compound; symmetry; system; theory; remark; result
MgZnO2; Pmc21; Nb on Mg's site, an ordered alloy; G₀W₀@r2SCAN + r2SCAN relaxation energies; "less sure for a partly filled d or f shell; an unsure finite-size correction; the host's gap may be too narrow; a doubtful quasiparticle; not converged with the cell's size; not checked against measurements"; (+3/+2) thermodynamic transition level above the valence band edge 3.17 eV
alpha-arsenic triselenide; -; substitutional Rh impurity at the As site, 4e Wyckoff site, 3 Se neighbours, mean distance 2.42 Å; r2SCAN+rVV10 with HSE06 band edges; "less sure for a partly filled d or f shell; a charge may not be stable; an unsure finite-size correction"; "(-3/-4) thermodynamic transition level above the valence band edge 1.80 eV; (-3/-4) thermodynamic transition level below the conduction band edge 0.20 eV"
zircon (ZrSiO₄); -; pair made of a substitutional Y impurity at the Zr site and a substitutional P impurity at the Si site, ground-state configuration in each charge state; HSE; not checked against measurements; "(+1/0) thermodynamic transition level above the valence band edge 0.05 eV; pressure coefficient of ε(+1/0) − E_V -8 meV/GPa; pressure coefficient of E_C − ε(+1/0) 35 meV/GPa"
indium antimonide-I; -; substitutional Pb impurity at the In site; r2SCAN+rVV10 with HSE06 band edges + a hydrogenic model with r2SCAN's band mass; "an unsure finite-size correction; spin-orbit coupling matters here, and is left out; this method missed its lab check"; "(+1/0) thermodynamic transition level above the valence band edge 0.36 eV; (+1/0) thermodynamic transition level below the conduction band edge 0.00 eV"
lead zirconate; Pbam; substitutional Ru impurity at the Zr site; G₀W₀@r2SCAN + r2SCAN relaxation energies; "less sure for a partly filled d or f shell; the host's gap is unsure; not converged with the cell's size; not checked against measurements"; (-1/-2) thermodynamic transition level above the valence band edge 3.05 eV
zinc-blende AlAs; F-43m; Al on As's site, net spin 3 μB at charge +1 and 2 μB at charge 0; HISS; this method missed its lab check; "(+1/0) thermodynamic transition level above the valence band edge 0.94 eV; (+1/0) thermodynamic transition level below the conduction band edge 1.43 eV"
CH_Se in free-standing monolayer 1T-ZrSe₂; -; -; HSE; "a shallow level, mostly set by the cell's size; depends on the cell's size; one charge is never the lowest in HSE06 (negative U); such values missed their lab check"; "(0/-1) thermodynamic transition level above the valence band edge 0.18 eV; (0/-1) thermodynamic transition level below the conduction band edge 1.03 eV; (0/-1) transition level referenced to vacuum -6.00 eV"
ordered In₀.₅Al₀.₅P; P4̄m2; substitutional Ir impurity at the Al site; r2SCAN with HSE06 band edges; "spin-orbit coupling matters here, and is left out; less sure for a partly filled d or f shell; a charge may not be stable; a lower state may be missing"; "(+2/+1) thermodynamic transition level above the valence band edge 0.28 eV; (+2/+1) thermodynamic transition level below the conduction band edge 1.99 eV"
ordered Hf₀.₅Zr₀.₅O₂; Pc; substitutional Au impurity at the Hf site, spin-polarized, total moment 0 μB at charge state -1 and 1 μB at charge state -2; HSE; -; "(-1/-2) thermodynamic transition level above the valence band edge 2.97 eV; (-1/-2) thermodynamic transition level below the conduction band edge 2.65 eV"
monoclinic gallium oxide; -; pair made of H in an interstitial position and a substitutional S impurity at the O site, on O bonded to 3 Ga at 1.91 Å on average, magnetization 1 μB per cell at charge +2 and 0 μB per cell at charge +1; DD-r2SCAN; "one charge is never the lowest (negative U); the pair isn't bound at some charges"; "(+2/+1) thermodynamic transition level above the valence band edge 1.42 eV; (+2/+1) thermodynamic transition level below the conduction band edge 4.12 eV"
ordered In₀.₂₅Al₀.₇₅As; P4̄3m; substitutional Ir impurity at the Al site, ordered phase of the alloy; DD-RSH-CAM; "spin-orbit coupling matters here, and is left out; less sure for a partly filled d or f shell"; "(+1/0) thermodynamic transition level above the valence band edge 0.69 eV; (+1/0) thermodynamic transition level below the conduction band edge 1.57 eV; (0/-1) thermodynamic transition level above the valence band edge 1.45 eV; (0/-1) thermodynamic transition level below the conduction band edge 0.81 eV; (-1/-2) thermodynamic transition level above the valence band edge 1.84 eV; (-1/-2) thermodynamic transition level below the conduction band edge 0.42 eV"
ordered GeSe₀.₇₅S₀.₂₅; P1̄; Pd in an interstitial position, ordered phase of the alloy; G₀W₀@r2SCAN + r2SCAN+rVV10 relaxation energies; "a lower state may be missing; less sure for a partly filled d or f shell; a charge may not be stable; not converged with the cell's size; not checked against measurements"; (+2/0) thermodynamic transition level above the valence band edge 0.24 eV
4H-silicon carbide; -; pair made of F in an interstitial position and a C-on-Si antisite, Si(h) site, total magnetization 1 μ_B (q = 0) and 0 μ_B (q = -1), metastable structure at q = -1; HISS; "one charge is never the lowest (negative U); the pair isn't bound at some charges; this method missed its lab check"; "(0/-1) thermodynamic transition level above the valence band edge 3.32 eV; (0/-1) thermodynamic transition level below the conduction band edge 0.36 eV"
ordered Ga₀.₇₅Al₀.₂₅P; P4̄3m; substitutional Re impurity at the Ga site, ordered phase of the alloy; r2SCAN with HSE06 band edges; "spin-orbit coupling matters here, and is left out; less sure for a partly filled d or f shell; a charge may not be stable"; "(+2/+1) thermodynamic transition level above the valence band edge 0.12 eV; (+2/+1) thermodynamic transition level below the conduction band edge 2.17 eV"
alpha-Al2O3; R-3c; interstitial Al, net spin 0 μB at charge +3 and 1 μB at charge +2; HISS; "one charge is never the lowest (negative U); this method missed its lab check"; "(+3/+2) thermodynamic transition level above the valence band edge 7.70 eV; (+3/+2) thermodynamic transition level below the conduction band edge 1.75 eV"
bixbyite In2O3; Ia-3; Re on In's site, on the In site with 6 O neighbours at a mean 2.19 Å, net spin 0 μB at charge +4 and 1 μB at charge +3; HISS; this method missed its lab check; "(+4/+3) thermodynamic transition level above the valence band edge 0.89 eV; (+4/+3) thermodynamic transition level below the conduction band edge 2.66 eV"